DFT (r2SCAN) gives interstitial oxygen in the asymmetric Σ17 (1 -5 5)/(-7 -1 1) boundary with 61.9° misorientation in fluorite-structured CoSi2 (77 sites prescreened with a machine-learned potential, this one at rank 26 from the most stable, 0.99 solute atoms per square nanometre) (remark: may depend on the cell's size) a shortest O–Si interatomic distance of 1.73 Å and an atomic volume of the O solute (Voronoi) of 10.3 Å³.
DFT (r2SCAN) gives O trapped at a vacancy of Si in Pd2Si [P-62m] (the lowest of the inequivalent Si sites, O next to 1 Si, host Si displaced off the lattice sites) a minimum O-Si distance of 1.67 Å and an O offset from the closest perfect-lattice Si position (a vacancy) of 0.67 Å.
DFT (r2SCAN) predicts that an oxygen interstitial defect in cubic Mo3Si [No. 223] (lowest-energy site, O coordinated by 1 Si and 3 Mo) has a minimum O-Si distance of 1.67 Å, a minimum O-Mo distance of 2.01 Å and a d(O–nearest ideal Si site) of 1.30 Å.
DFT (r2SCAN) predicts that the V_Ti–O complex in orthorhombic TiSi2 [No. 70] (O adjacent to 2 Si) has a minimum O-Si distance of 1.72 Å and an O offset from the closest perfect-lattice Ti position (a vacancy) of 1.46 Å.
DFT (r2SCAN) predicts that the asymmetric 104° (2 -3 5)/(-1 0 -1) GB in MnP-type NiSi with interstitial O (156 sites prescreened with a machine-learned potential, this one at rank 3 from the most stable, 0.79 solute atoms per square nanometre) (remark: the solute changed the boundary's structure; may depend on the cell's size) has a shortest O–Si interatomic distance of 1.70 Å, a Bader charge qB of the O impurity of -1.77 e and an atomic volume of the O solute (Voronoi) of 12.5 Å³.
DFT (r2SCAN) predicts that the V_Co–O complex in cubic CoSi [No. 198] (oxygen with 2 Si and 1 Co in its coordination shell) has a minimum O-Si distance of 1.72 Å, a minimum O-Co distance of 1.94 Å and an O offset from the closest perfect-lattice Co position (a vacancy) of 1.14 Å.